Simulation summary

cubic yttrium(III) oxide, point defect Zn<sub>Y</sub>, charge 0, spin 1/2, on the Y site with 6 O at a mean 2.28 Å, about C1 symmetry, nucleus: Y with 6 O at 2.23 to 2.37 Å, 2.37 Å from the atom with the most spin | DD-PBE0 on HSE06 geometries (remark: a lower, rearranged state exists; the isotropic part lacks core polarization) | ⁸⁹Y Fermi contact coupling a<sub>iso</sub> 5.21 MHz | ⁸⁹Y dipolar hyperfine coupling constant T (A∥ = A<sub>iso</sub> + 2T) 0.21 MHz